Within DFT (r2SCAN), YHSe in No. 187 (remark: signs depend on the cell's orientation) is found to have an e$_{22}$ component of the piezoelectric stress tensor of 0.30 C m⁻². Within DFT (r2SCAN), CaZrSi2O7 in C2 (remark: signs depend on the cell's orientation) is found to have an e$_{34}$ component of the piezoelectric stress tensor of -0.75 C m⁻² and an e$_{36}$ component of the piezoelectric stress tensor of -0.06 C m⁻². V$_4$CrMnO$_{12}$ in No. 1 was studied in PBEsol+U (remark: signs depend on the cell's orientation), where its e$_{31}$ component of the piezoelectric stress tensor equals -0.08 C m⁻², its e$_{32}$ component of the piezoelectric stress tensor equals -0.13 C m⁻², its e$_{33}$ component of the piezoelectric stress tensor equals -0.37 C m⁻², its e$_{34}$ component of the piezoelectric stress tensor equals -0.23 C m⁻², its e$_{35}$ component of the piezoelectric stress tensor equals 0.06 C m⁻² and its e$_{36}$ component of the piezoelectric stress tensor equals -0.02 C m⁻². melilite-type MgSr$_2$Ge$_2$O$_7$ was studied in DFT (r2SCAN) (remark: signs depend on the cell's orientation), where its e$_{14}$ component of the piezoelectric stress tensor equals 0.14 C m⁻² and its e$_{36}$ component of the piezoelectric stress tensor equals -0.09 C m⁻². Within DFT (r2SCAN), KLaSiC$_4$N$_8$ in No. 18 (remark: signs depend on the cell's orientation) is found to have an e$_{14}$ component of the piezoelectric stress tensor of 0.00 C m⁻², an e$_{25}$ component of the piezoelectric stress tensor of 0.01 C m⁻² and an e$_{36}$ component of the piezoelectric stress tensor of -0.12 C m⁻². Within r2SCAN+rVV10 and PBEsol+U, Al$_2$MnTe$_4$ in No. 121 (remark: signs depend on the cell's orientation) is found to have an e$_{14}$ component of the piezoelectric stress tensor of -0.05 C m⁻² and an e$_{36}$ component of the piezoelectric stress tensor of -0.02 C m⁻². Within r2SCAN+rVV10 and r2SCAN, Sb$_2$O$_5$C in No. 8 (remark: signs depend on the cell's orientation) is found to have an e$_{31}$ component of the piezoelectric stress tensor of 0.72 C m⁻², an e$_{32}$ component of the piezoelectric stress tensor of 0.45 C m⁻², an e$_{33}$ component of the piezoelectric stress tensor of 1.54 C m⁻² and an e$_{35}$ component of the piezoelectric stress tensor of -0.02 C m⁻². Within r2SCAN+rVV10 and r2SCAN, Ga$_5$CuTe$_8$ in No. 5 (remark: signs depend on the cell's orientation) is found to have an e$_{14}$ component of the piezoelectric stress tensor of 0.03 C m⁻², an e$_{16}$ component of the piezoelectric stress tensor of -0.01 C m⁻², an e$_{21}$ component of the piezoelectric stress tensor of -0.07 C m⁻², an e$_{22}$ component of the piezoelectric stress tensor of 0.01 C m⁻², an e$_{23}$ component of the piezoelectric stress tensor of 0.06 C m⁻² and an e$_{25}$ component of the piezoelectric stress tensor of 0.01 C m⁻². Within DFT (r2SCAN), GaIrTiMg in No. 216 (remark: signs depend on the cell's orientation) is found to have an e$_{14}$ component of the piezoelectric stress tensor of -0.60 C m⁻². Within DFT (r2SCAN), BaPdI$_4$O$_{12}$ in No. 1 (remark: signs depend on the cell's orientation) is found to have an e$_{21}$ component of the piezoelectric stress tensor of -0.03 C m⁻², an e$_{22}$ component of the piezoelectric stress tensor of -0.07 C m⁻², an e$_{23}$ component of the piezoelectric stress tensor of -0.39 C m⁻², an e$_{24}$ component of the piezoelectric stress tensor of 0.27 C m⁻², an e$_{25}$ component of the piezoelectric stress tensor of 0.22 C m⁻² and an e$_{26}$ component of the piezoelectric stress tensor of -0.31 C m⁻². V5W3O20 in P1 was studied in r2SCAN+U and HSE06 (remark: signs depend on the cell's orientation), where its e$_{31}$ component of the piezoelectric stress tensor equals -0.17 C m⁻², its e$_{32}$ component of the piezoelectric stress tensor equals 0.25 C m⁻², its e$_{33}$ component of the piezoelectric stress tensor equals 0.42 C m⁻², its e$_{34}$ component of the piezoelectric stress tensor equals -0.04 C m⁻², its e$_{35}$ component of the piezoelectric stress tensor equals -0.02 C m⁻² and its e$_{36}$ component of the piezoelectric stress tensor equals 0.02 C m⁻². GeP$_2$Se$_6$ in No. 146 was studied in r2SCAN+rVV10 and r2SCAN (remark: signs depend on the cell's orientation), where its e$_{11}$ component of the piezoelectric stress tensor equals 0.03 C m⁻², its e$_{14}$ component of the piezoelectric stress tensor equals -0.08 C m⁻², its e$_{15}$ component of the piezoelectric stress tensor equals 0.06 C m⁻², its e$_{22}$ component of the piezoelectric stress tensor equals -0.18 C m⁻², its e$_{31}$ component of the piezoelectric stress tensor equals -0.02 C m⁻² and its e$_{33}$ component of the piezoelectric stress tensor equals 0.04 C m⁻². MgCu$_2$SiSe$_3$S in No. 8 was studied in DFT (r2SCAN) (remark: signs depend on the cell's orientation), where its e$_{31}$ component of the piezoelectric stress tensor equals -0.17 C m⁻², its e$_{32}$ component of the piezoelectric stress tensor equals 0.23 C m⁻², its e$_{33}$ component of the piezoelectric stress tensor equals 0.09 C m⁻² and its e$_{35}$ component of the piezoelectric stress tensor equals 0.02 C m⁻². Ag$_2$GeSiS$_4$ in No. 31 was studied in DFT (r2SCAN) (remark: signs depend on the cell's orientation), where its e$_{15}$ component of the piezoelectric stress tensor equals 0.64 C m⁻², its e$_{24}$ component of the piezoelectric stress tensor equals -0.20 C m⁻², its e$_{31}$ component of the piezoelectric stress tensor equals 0.07 C m⁻², its e$_{32}$ component of the piezoelectric stress tensor equals -0.10 C m⁻² and its e$_{33}$ component of the piezoelectric stress tensor equals 0.26 C m⁻². Within DFT (r2SCAN), Pt$_4$Zr$_2$HfSb$_4$ in No. 121 (remark: signs depend on the cell's orientation) is found to have an e$_{14}$ component of the piezoelectric stress tensor of 0.04 C m⁻² and an e$_{36}$ component of the piezoelectric stress tensor of 0.06 C m⁻². ZnNa$_2$Ge$_2$S$_6$ in No. 9 was studied in DFT (r2SCAN) (remark: signs depend on the cell's orientation), where its e$_{11}$ component of the piezoelectric stress tensor equals 0.16 C m⁻², its e$_{12}$ component of the piezoelectric stress tensor equals 0.11 C m⁻², its e$_{13}$ component of the piezoelectric stress tensor equals 0.21 C m⁻², its e$_{15}$ component of the piezoelectric stress tensor equals -0.11 C m⁻², its e$_{24}$ component of the piezoelectric stress tensor equals 0.02 C m⁻² and its e$_{26}$ component of the piezoelectric stress tensor equals -0.12 C m⁻². SrAs in No. 187 was studied in r2SCAN+rVV10 and r2SCAN (remark: signs depend on the cell's orientation), where its e$_{22}$ component of the piezoelectric stress tensor equals -0.18 C m⁻². Within r2SCAN+rVV10 and r2SCAN, Ag2TeSeS2 in Cc (remark: signs depend on the cell's orientation) is found to have an e$_{11}$ component of the piezoelectric stress tensor of -0.28 C m⁻², an e$_{12}$ component of the piezoelectric stress tensor of 0.20 C m⁻², an e$_{13}$ component of the piezoelectric stress tensor of -0.19 C m⁻², an e$_{15}$ component of the piezoelectric stress tensor of 0.38 C m⁻², an e$_{24}$ component of the piezoelectric stress tensor of 0.44 C m⁻² and an e$_{26}$ component of the piezoelectric stress tensor of 0.19 C m⁻². In$_2$Se$_3$ in No. 9 was studied in r2SCAN+rVV10 and r2SCAN (remark: signs depend on the cell's orientation), where its e$_{11}$ component of the piezoelectric stress tensor equals -0.23 C m⁻², its e$_{12}$ component of the piezoelectric stress tensor equals 0.20 C m⁻², its e$_{13}$ component of the piezoelectric stress tensor equals 0.01 C m⁻², its e$_{15}$ component of the piezoelectric stress tensor equals -0.16 C m⁻², its e$_{24}$ component of the piezoelectric stress tensor equals -0.03 C m⁻² and its e$_{26}$ component of the piezoelectric stress tensor equals 0.16 C m⁻². Within DFT (r2SCAN), BeCd$_4$S$_5$ in No. 82 (remark: signs depend on the cell's orientation) is found to have an e$_{14}$ component of the piezoelectric stress tensor of 0.22 C m⁻², an e$_{15}$ component of the piezoelectric stress tensor of 0.15 C m⁻², an e$_{31}$ component of the piezoelectric stress tensor of 0.17 C m⁻² and an e$_{36}$ component of the piezoelectric stress tensor of 0.21 C m⁻². Na$_2$MoO$_6$Se in No. 198 was studied in DFT (r2SCAN) (remark: signs depend on the cell's orientation), where its e$_{14}$ component of the piezoelectric stress tensor equals 0.32 C m⁻². Y$_5$Lu$_3$O$_{12}$ in No. 1 was studied in DFT (r2SCAN) (remark: signs depend on the cell's orientation), where its e$_{31}$ component of the piezoelectric stress tensor equals -0.01 C m⁻², its e$_{32}$ component of the piezoelectric stress tensor equals -0.01 C m⁻², its e$_{33}$ component of the piezoelectric stress tensor equals -0.02 C m⁻², its e$_{34}$ component of the piezoelectric stress tensor equals 0.01 C m⁻², its e$_{35}$ component of the piezoelectric stress tensor equals 0.01 C m⁻² and its e$_{36}$ component of the piezoelectric stress tensor equals -0.01 C m⁻². Within r2SCAN+rVV10 and r2SCAN, CuCdAlTe3 in Cm (remark: signs depend on the cell's orientation) is found to have an e$_{11}$ component of the piezoelectric stress tensor of 0.10 C m⁻², an e$_{12}$ component of the piezoelectric stress tensor of -0.04 C m⁻², an e$_{13}$ component of the piezoelectric stress tensor of -0.01 C m⁻², an e$_{15}$ component of the piezoelectric stress tensor of -0.02 C m⁻², an e$_{24}$ component of the piezoelectric stress tensor of 0.01 C m⁻² and an e$_{26}$ component of the piezoelectric stress tensor of -0.03 C m⁻². In$_3$CuSe$_5$ in No. 1 was studied in r2SCAN+rVV10 and r2SCAN (remark: signs depend on the cell's orientation), where its e$_{11}$ component of the piezoelectric stress tensor equals -0.03 C m⁻², its e$_{12}$ component of the piezoelectric stress tensor equals 0.12 C m⁻², its e$_{13}$ component of the piezoelectric stress tensor equals -0.12 C m⁻², its e$_{14}$ component of the piezoelectric stress tensor equals 0.11 C m⁻², its e$_{15}$ component of the piezoelectric stress tensor equals 0.07 C m⁻² and its e$_{16}$ component of the piezoelectric stress tensor equals 0.04 C m⁻². ZnNa$_2$SiO$_4$ in No. 33 was studied in DFT (r2SCAN) (remark: signs depend on the cell's orientation), where its e$_{15}$ component of the piezoelectric stress tensor equals -0.05 C m⁻², its e$_{24}$ component of the piezoelectric stress tensor equals 0.05 C m⁻², its e$_{31}$ component of the piezoelectric stress tensor equals 0.00 C m⁻², its e$_{32}$ component of the piezoelectric stress tensor equals 0.06 C m⁻² and its e$_{33}$ component of the piezoelectric stress tensor equals -0.01 C m⁻². Within DFT (r2SCAN), half-Heusler PtScSb in No. 216 (remark: signs depend on the cell's orientation) is found to have an e$_{14}$ component of the piezoelectric stress tensor of 0.10 C m⁻². KNaTeO3·3H2O in P31c was studied in DFT (r2SCAN) (remark: signs depend on the cell's orientation), where its e$_{11}$ component of the piezoelectric stress tensor equals 0.07 C m⁻², its e$_{15}$ component of the piezoelectric stress tensor equals 0.18 C m⁻², its e$_{31}$ component of the piezoelectric stress tensor equals 0.01 C m⁻² and its e$_{33}$ component of the piezoelectric stress tensor equals 0.35 C m⁻². ZrSrGe$_2$O$_7$ in No. 5 was studied in DFT (r2SCAN) (remark: signs depend on the cell's orientation), where its e$_{34}$ component of the piezoelectric stress tensor equals -0.78 C m⁻² and its e$_{36}$ component of the piezoelectric stress tensor equals -0.05 C m⁻². Li$_{10}$B$_{14}$O$_{25}$Cl$_2$ in No. 196 was studied in DFT (r2SCAN) (remark: signs depend on the cell's orientation), where its e$_{14}$ component of the piezoelectric stress tensor equals 0.12 C m⁻². Within DFT (r2SCAN), YLaO$_2$Te in No. 107 (remark: signs depend on the cell's orientation) is found to have an e$_{15}$ component of the piezoelectric stress tensor of 0.92 C m⁻², an e$_{31}$ component of the piezoelectric stress tensor of 0.30 C m⁻² and an e$_{33}$ component of the piezoelectric stress tensor of -0.02 C m⁻². Within r2SCAN+rVV10 and r2SCAN, CH$_3$NH$_3$AsO$_2$·H$_2$O in No. 4 (remark: signs depend on the cell's orientation) is found to have an e$_{14}$ component of the piezoelectric stress tensor of 0.03 C m⁻², an e$_{16}$ component of the piezoelectric stress tensor of 0.00 C m⁻², an e$_{21}$ component of the piezoelectric stress tensor of 0.07 C m⁻², an e$_{22}$ component of the piezoelectric stress tensor of -0.10 C m⁻², an e$_{23}$ component of the piezoelectric stress tensor of 0.03 C m⁻² and an e$_{25}$ component of the piezoelectric stress tensor of -0.03 C m⁻². Within r2SCAN+rVV10 and r2SCAN, Al$_2$MgSe$_4$ in No. 82 (remark: signs depend on the cell's orientation) is found to have an e$_{14}$ component of the piezoelectric stress tensor of 0.17 C m⁻², an e$_{15}$ component of the piezoelectric stress tensor of -0.03 C m⁻², an e$_{31}$ component of the piezoelectric stress tensor of -0.04 C m⁻² and an e$_{36}$ component of the piezoelectric stress tensor of 0.22 C m⁻².